Calculated properties

interstitial H near the interface of amorphous La2O3 on amorphous HfO2, 0.1 Å into the amorphous La2O3 from interface 1, bonded to 1 O at charge +1, bonded to 1 Hf + 2 La at charge -1 by TASK (remark: one site in one model; the same calculation in HSE06 missed its lab check) -> (+1/-1) charge transition level above the a-La<sub>2</sub>O<sub>3</sub> VBM 2.67 eV
4-atom Re cluster on the bare AlN(10-10) surface, lowest form found, unreacted with the surface by r2SCAN+rVV10 (remark: this method missed its lab check) -> −E<sub>form</sub> per atom of the adsorbed cluster, relative to isolated adatoms (positive = stable) 2.32 eV, detachment energy of one atom to an isolated adatom 3.28 eV, ΔE per atom relative to bulk metal 2.91 eV, per-atom atomization energy of the supported cluster, to free atoms and the bare surface 5.05 eV, dissociation energy into adsorbed 2-atom and 2-atom clusters 2.60 eV
antipolar o-HfO<sub>2</sub> (Pbca) with 12.5% Y cation substitution compensated by 3.12% vacancies on the O sublattice, clamped to the polar phase's (111) plane at +2% biaxial strain, in its own lowest orientation, one quasi-random Hf28Y4O62 cell by HSE06 on r2SCAN+rVV10 geometries (remark: not checked against measurements) -> theoretical band gap (counting any defect levels) 5.65 eV
CH<sub>3</sub>OH* → CH<sub>2</sub>OH* + H* on Mo(321) precovered with 10.8 F/nm², 1.11 nm² cell by RPBE//rev-vdW-DF2 (remark: not checked against measurements) -> ΔE<sub>r</sub> (each adsorbed species calculated separately) 0.78 eV
cubic Y<sub>2</sub>O<sub>3</sub>, defect pair of a substitutional hafnium impurity at the yttrium site and a substitutional calcium impurity at the yttrium site (HfY–CaY), in its lowest form at each charge by HSE (remark: not checked against measurements) -> (0/-) CTL above the VBM 5.42 eV, pressure coefficient of ε(0/-1) − E<sub>V</sub> 20 meV/GPa, pressure coefficient of E<sub>C</sub> − ε(0/-1) 8 meV/GPa
2-atom Sn cluster on the bare GaAs(110) surface, lowest form found, unreacted with the surface by rev-vdW-DF2 (remark: the same calculation in r2SCAN+rVV10 missed its lab check; the program warned about an electronic state) -> per-atom atomization energy of the supported cluster, to free atoms and the bare surface 2.86 eV
amorphous Ga-Zn oxide (Ga:Zn = 1:1), O atom (bonded to 3 Ga at 1.83 to 1.98 Å), defect-free, quenched sample 8 by HSE06 on r2SCAN geometries (remark: such values missed their lab check; a learned potential made the glass) -> nuclear quadrupole coupling constant C_Q of ¹⁷O 4.78 MHz
reaction in which HF<sub>2</sub>⁻ cleaves the Hf–N bond of HfF<sub>3</sub>-NHHf(OH)<sub>3</sub>, a model fragment of an oxidised hafnium nitride surface, in an aqueous medium, 3 further explicit waters, etchant at 1 mol/L, a path on which the metal first binds the new group by ωB97M-V/SMD//B3LYP-D4 (remark: this method missed its lab check; includes the metal's uptake of water; the metal may hold too few waters; forms with a further bridge, which can be much lower, were left out) -> ΔG of the reactant complex vs. separated reactants (25 °C) -171.8 kJ mol⁻¹, ΔG‡(TS1) vs. separated reactants (Hf–F formation, 25 °C) -143.7 kJ mol⁻¹, relative free energy ΔG of IM1 at 25 °C (bond still intact, new ligand other than water at the metal centre, separated reactants taken as zero) -237.3 kJ mol⁻¹, free energy of the second transition state (Hf–F bond formation and hydrogen transfer) with respect to the isolated reactants at 25 °C -214.4 kJ mol⁻¹, ΔG(IM2) relative to isolated reactants (bond unbroken, new metal-bound group other than H₂O, T = 25 °C) -278.4 kJ mol⁻¹, relative Gibbs energy of TS3 (Hf-N scission, 25 °C, separated reactants = 0) -212.1 kJ mol⁻¹